First-principles data

HSE06 + spin-orbit coupling run on BaAgScSe2S (space group No. 63) finished: intrinsic carrier concentration at 900 K = 9.2e+14 cm⁻³
HSE06 + spin-orbit coupling run on In2GeS4 (space group No. 12) finished: intrinsic carrier concentration at 600 K = 1.1e+15 cm⁻³, intrinsic carrier concentration at 900 K = 9.5e+16 cm⁻³
HSE06 run on holmium bismuthide (space group No. 225) finished: intrinsic carrier concentration at 300 K = 4.2e+20 cm⁻³, intrinsic carrier concentration at 600 K = 4.3e+20 cm⁻³, intrinsic carrier concentration at 900 K = 4.5e+20 cm⁻³
HSE06 + spin-orbit coupling run on Ba2CaGa2P4 (space group No. 12) finished: intrinsic carrier concentration at 600 K = 2.5e+16 cm⁻³, intrinsic carrier concentration at 900 K = 7.8e+17 cm⁻³
HSE06 + spin-orbit coupling run on Sr5Ca3Si4 (space group No. 6) finished: intrinsic carrier concentration at 600 K = 1.6e+16 cm⁻³, intrinsic carrier concentration at 900 K = 5.5e+17 cm⁻³
HSE06 run on DyRh3C (space group Pm-3m) finished: intrinsic carrier concentration at 300 K = 6.7e+20 cm⁻³, intrinsic carrier concentration at 600 K = 6.9e+20 cm⁻³, intrinsic carrier concentration at 900 K = 7.4e+20 cm⁻³
HSE06 + spin-orbit coupling run on Hf2Ni2AlSb (space group No. 122) finished: intrinsic carrier concentration at 300 K = 2.8e+14 cm⁻³, intrinsic carrier concentration at 600 K = 4e+17 cm⁻³, intrinsic carrier concentration at 900 K = 6.4e+18 cm⁻³
HSE06 + spin-orbit coupling run on MnP-type rhodium silicide finished: intrinsic carrier concentration at 300 K = 7e+20 cm⁻³, intrinsic carrier concentration at 600 K = 8.1e+20 cm⁻³, intrinsic carrier concentration at 900 K = 9.9e+20 cm⁻³
HSE06 + spin-orbit coupling run on BaIr2B2 (space group No. 139) finished: intrinsic carrier concentration at 300 K = 1e+21 cm⁻³, intrinsic carrier concentration at 600 K = 1.1e+21 cm⁻³, intrinsic carrier concentration at 900 K = 1.1e+21 cm⁻³
r²SCAN + spin-orbit coupling run on BaZnZr2N4 (space group Cmcm) (remark: The undoped crystal's own electrons and holes change the coefficient by 10 μV/K or more up to 10¹⁹ per cm³ at 900 K, and the second set's often at heavier doping and lower temperature too. Those values hang on the gap, and on giving electrons and holes the same relaxation time. r2SCAN usually makes a gap too narrow. HSE06 gives these bands a gap of 1.49 eV) finished: intrinsic carrier concentration at 600 K = 1.9e+16 cm⁻³, intrinsic carrier concentration at 900 K = 6.8e+17 cm⁻³
HSE06 + spin-orbit coupling run on Ca3In2P4 (space group No. 58) finished: intrinsic carrier concentration at 900 K = 5.3e+15 cm⁻³
r²SCAN + spin-orbit coupling run on Hf2Ni2GaSb (space group No. 122) (remark: The undoped crystal's own electrons and holes change the coefficient by 10 μV/K or more up to 10¹⁹ per cm³ at 600 K and up to 10²⁰ at 900 K, and the second set's often at heavier doping and lower temperature too. Those values, of which some even have their sign reversed, hang on the gap, and on giving electrons and holes the same relaxation time. HSE06 gives these bands a gap of 0.50 eV) finished: intrinsic carrier concentration at 300 K = 1.4e+15 cm⁻³, intrinsic carrier concentration at 600 K = 9.2e+17 cm⁻³, intrinsic carrier concentration at 900 K = 1.1e+19 cm⁻³
r²SCAN + spin-orbit coupling run on orthorhombic dicalcium silicide (remark: The undoped crystal's own electrons and holes change the coefficient by 10 μV/K or more up to 10¹⁸ per cm³ at 600 K and up to 10¹⁹ at 900 K, and the second set's often at heavier doping and lower temperature too. Those values, of which some even have their sign reversed, hang on the gap, and on giving electrons and holes the same relaxation time. r2SCAN usually makes a gap too narrow. HSE06 gives these bands a gap of 0.71 eV) finished: intrinsic carrier concentration at 300 K = 3.5e+14 cm⁻³, intrinsic carrier concentration at 600 K = 2.1e+17 cm⁻³, intrinsic carrier concentration at 900 K = 2.9e+18 cm⁻³
r²SCAN + spin-orbit coupling run on AgP15 (space group P-1) (remark: The undoped crystal's own electrons and holes change the coefficient by 10 μV/K or more up to 10¹⁸ per cm³ at 900 K, and the second set's often at heavier doping and lower temperature too. Those values hang on the gap, and on giving electrons and holes the same relaxation time. r2SCAN usually makes a gap too narrow. HSE06 gives these bands a gap of 1.64 eV) finished: intrinsic carrier concentration at 600 K = 1.9e+15 cm⁻³, intrinsic carrier concentration at 900 K = 1.9e+17 cm⁻³
r²SCAN + spin-orbit coupling run on half-Heusler HfPdSn (remark: The undoped crystal's own electrons and holes change the coefficient by 10 μV/K or more up to 10¹⁹ per cm³ at 600 K and up to 10²⁰ at 900 K, and the second set's often at heavier doping and lower temperature too. Those values, of which some even have their sign reversed, hang on the gap, and on giving electrons and holes the same relaxation time. HSE06 gives these bands a gap of 0.57 eV) finished: intrinsic carrier concentration at 300 K = 6.6e+15 cm⁻³, intrinsic carrier concentration at 600 K = 1.7e+18 cm⁻³, intrinsic carrier concentration at 900 K = 1.4e+19 cm⁻³
r²SCAN + spin-orbit coupling run on YWN3 (space group No. 11) finished: intrinsic carrier concentration at 900 K = 3.3e+15 cm⁻³